intermetallic Ti5WMn4 in P4/mmm, no. 123 by MACE-MPA-0 (machine-learned potential) (remark: without LO-TO splitting) → highest phonon wavenumber at q = 0 (without LO–TO splitting) 268 cm-1